At the r2SCAN+rVV10 and r2SCAN level, alphaII-vanadyl phosphate shows an electron-polaron mass m_pol of 8.0 m_0. At the r2SCAN with spin–orbit coupling level, CuSnSbSe3 [P21/m, No. 11] (remark: The undoped crystal's own electrons and holes change the coefficient by 10 μV/K or more up to 10¹⁹ per cm³ at 600 K and up to 10²⁰ at 900 K, and the second set's often at heavier doping and lower temperature too. Those values, of which some even have their sign reversed, hang on the gap, and on giving electrons and holes the same relaxation time. r2SCAN usually makes a gap too narrow. HSE06 gives these bands a gap of 0.66 eV) shows an intrinsic thermopower at 300 K with a scattering rate proportional to the density of states of 66 uV/K, an intrinsic thermopower at 600 K with a scattering rate proportional to the density of states of 92 uV/K and an intrinsic thermopower at 900 K with a scattering rate proportional to the density of states of 60 uV/K. At the r2SCAN with HSE06 band edges level, a barium-on-palladium antisite in BaPdTeO6 [P312, No. 149] (in equilibrium with the competing phases the host would decompose into) (remark: further charges may be stable) shows a formation energy with the Fermi level at midgap of 4.87 eV. At the HSE06 with spin–orbit coupling level, CuCoZrS4 [Imma, No. 74] shows an undoped electrical conductivity over relaxation time at 600 K of 0.0013 ×10¹⁸ per Ω m s and an undoped electrical conductivity over relaxation time at 900 K of 0.045 ×10¹⁸ per Ω m s. At the r2SCAN+rVV10 level, Mg3In2S6 [R3, No. 146] shows a one-dimensional rms displacement of Mg atoms at 298 K of 0.122 Å, a one-dimensional rms displacement of In atoms at 298 K of 0.117 Å and a one-dimensional rms displacement of S atoms at 298 K of 0.119 Å. According to hybrid DFT (HSE06), a phosphorus vacancy defect in Na4HgP2 [R-3m, No. 166] has an E(0/+) - E_VBM of 1.27 eV and an E_CBM - E(0/+) of 0.31 eV. At the HSE06 with spin–orbit coupling level, holes in KNOF2 [Pnma] (remark: The holes are so heavy that they may hop rather than move in bands, which the calculation assumes) shows a (S²σ/τ)_max at T = 300 K of 12 ×10¹⁰ W/(m K² s), a (S²σ/τ)_max at T = 600 K of 11 ×10¹⁰ W/(m K² s) and a (S²σ/τ)_max at T = 900 K of 8.9 ×10¹⁰ W/(m K² s). At the DFT (r2SCAN) level, HfZrAu2Ge4 [P4mm, No. 99] shows an Au-site Vzz of 6.74 ×10²¹ V/m², an electric field gradient asymmetry η at the gold nucleus of 0.01, a modulus of the gold nuclear quadrupole coupling e²Qq/h of 89.2 MHz and an Au NQR frequency ν_NQR (highest line) of 44.6 MHz. According to r2SCAN with HSE06 band edges, Y on Cu's site in Y3CuO6 [P-1] (in equilibrium with the phases into which the crystal would decompose) has a formation energy with the Fermi level at midgap of 1.09 eV. According to DFT (r2SCAN), NaNiUS4 [P21/m] has a Bader volume averaged over Na sites of 9.9 Å^3, a Bader volume averaged over Ni sites of 11.9 Å^3, a Bader volume averaged over U sites of 18.5 Å^3 and a Bader volume averaged over S sites of 26.3 Å^3. At the r2SCAN with spin–orbit coupling level, Fe3N (triiron nitride) [C2221, No. 20] shows a MAE density of 1.41 MJ/m³ and a MAE of 0.12 meV per magnetic atom. At the r2SCAN+rVV10 level, the 197Au Mössbauer spectrum of PtAuInTe3 [Cmcm] shows an electric quadrupole splitting at the gold nucleus of -1.58 mm/s, an Au-site Vzz of -14.8 ×10²¹ V/m² and an electric field gradient asymmetry η at the gold nucleus of 0.12. According to r2SCAN+rVV10, NaBiHgCl6 [P-31c, No. 163] has a Hg-site Vzz of 1.67 ×10²¹ V/m², an electric field gradient asymmetry η at the mercury nucleus of 0.00, a modulus of the mercury nuclear quadrupole coupling e²Qq/h of 15.6 MHz and a Hg NQR frequency ν_NQR (highest line) of 7.80 MHz. At the r2SCAN with spin–orbit coupling level, Ca4GeN4 [P21/c] shows a conductivity-to-relaxation-time ratio (undoped, most conductive direction, 900 K) of 0.00015 ×10¹⁸ per Ω m s, a second-highest principal conductivity over scattering time at 900 K without doping of 0.00012 ×10¹⁸ per Ω m s and an undoped electrical conductivity normalised by relaxation time τ (third principal axis, 900 K) of 0.00010 ×10¹⁸ per Ω m s. According to DFT (r2SCAN), Sc2FePt [P4/mmm, No. 123] has a Sc-site Vzz of 0.10 ×10²¹ V/m², a modulus of the scandium nuclear quadrupole coupling e²Qq/h of 0.551 MHz, a Sc NQR frequency ν_NQR (highest line) of 0.118 MHz and a Fe-site Vzz of -4.57 ×10²¹ V/m². According to DFT (r2SCAN), Ni6IrPt [P4/mmm, No. 123] has an Ir-site Vzz of -1.36 ×10²¹ V/m², an electric field gradient asymmetry η at the iridium nucleus of 0.00, a modulus of the iridium nuclear quadrupole coupling e²Qq/h of 26.8 MHz, an Ir NQR frequency ν_NQR (highest line) of 13.4 MHz, a Pt-site Vzz of 0.83 ×10²¹ V/m² and an electric field gradient asymmetry η at the platinum nucleus of 0.00. At the hybrid DFT (HSE06) level, K3SrEu2O6 [C2/m, No. 12] shows a theoretical bandgap energy of 0.2 eV. At the r2SCAN with spin–orbit coupling level, Sc2MnPd9 [P4/mmm, No. 123] shows a MAE density of 0.010 MJ/m³ and a MAE of 0.012 meV per magnetic atom. According to r2SCAN with spin–orbit coupling, Mo4Cr [I4/m] has a mL(Cr) with spins along the c direction of -0.006 μB and an orbital moment of Cr for a-axis magnetisation of -0.005 μB. According to HSE06 with spin–orbit coupling, Al0.125Ga0.875N/In0.3125Al0.5625Ga0.125N on ZnO(0001) (remark: the electron barrier from the first layer into the second missed its lab check) has a theoretical band gap Eg of In0.3125Al0.5625Ga0.125N of 3.017 eV. At the r2SCAN with spin–orbit coupling level, CrRh6Al [P4/mmm, No. 123] shows a mL(Cr) with spins along the c direction of 0.011 μB and an orbital moment of Cr for a-axis magnetisation of 0.017 μB. According to DFT (r2SCAN), Mg2MoO4(SeO3) [P21] has a r.m.s. amplitude of vibration of magnesium parallel to the a axis at 298 K of 0.087 Å, a u_rms(Mg) along b at 298 K of 0.101 Å, a root-mean-square displacement of magnesium along the c axis at 298 K of 0.090 Å, a r.m.s. amplitude of vibration of molybdenum parallel to the a axis at 298 K of 0.084 Å, a u_rms(Mo) along b at 298 K of 0.104 Å and a root-mean-square displacement of molybdenum along the c axis at 298 K of 0.075 Å. At the DFT (r2SCAN) level, V6Au2CN [P4/mmm] shows an Au-site Vzz of 2.65 ×10²¹ V/m², an electric field gradient asymmetry η at the gold nucleus of 0.83, a modulus of the gold nuclear quadrupole coupling e²Qq/h of 35.0 MHz and an Au NQR frequency ν_NQR (highest line) of 19.4 MHz. According to DFT (r2SCAN), HfIr2Pd [P4/mmm, No. 123] has a modulus of the iridium nuclear quadrupole coupling e²Qq/h of 162 MHz and an Ir NQR frequency ν_NQR (highest line) of 82.8 MHz. At the r2SCAN+rVV10 level, the Au(001)/YAlO3(010) interface shows an equilibrium interfacial distance d0 of 2.38 Å. At the DFT (r2SCAN) level, Rh3IrZn2 [P4/mmm, No. 123] shows an Ir-site Vzz of -8.63 ×10²¹ V/m², an electric field gradient asymmetry η at the iridium nucleus of 0.00, a modulus of the iridium nuclear quadrupole coupling e²Qq/h of 170 MHz and an Ir NQR frequency ν_NQR (highest line) of 85.1 MHz. At the DFT (r2SCAN) level, Ti3Mn2Ir [P4/mmm, No. 123] shows a modulus of the iridium nuclear quadrupole coupling e²Qq/h of 209 MHz and an Ir NQR frequency ν_NQR (highest line) of 104 MHz. According to DFT (r2SCAN), SrHgZnF6 [P-31c] has a Hg-site Vzz of 11.9 ×10²¹ V/m² and an electric field gradient asymmetry η at the mercury nucleus of 0.00. According to hybrid DFT (HSE06), a randomly mixed alloy of CdGe0.65Sn0.35As2 [I-42d, No. 122] has a theoretical bandgap energy of 0.4 eV. According to r2SCAN with HSE06 band edges, F on O's site in rhombohedral YOF [R-3m] (in the growth that favours it most) has a formation energy with the Fermi level at midgap of -1.61 eV. According to r2SCAN with HSE06 band edges, a nitrogen-on-sulfur antisite in rhombohedral beta-copper(I) thiocyanate (in equilibrium with the competing phases the host would decompose into) has a formation energy with the Fermi level at midgap of -0.19 eV. According to r2SCAN+U, SmCrO4 (samarium chromate(V)) [I4122, No. 98] has a root-mean-square displacement of samarium along the c axis at 298 K of 0.061 Å, an rms displacement of Sm perpendicular to c at 298 K of 0.074 Å, a root-mean-square displacement of chromium along the c axis at 298 K of 0.058 Å, an rms displacement of Cr perpendicular to c at 298 K of 0.073 Å, a root-mean-square displacement of oxygen along the c axis at 298 K of 0.084 Å and an rms displacement of O perpendicular to c at 298 K of 0.105 Å.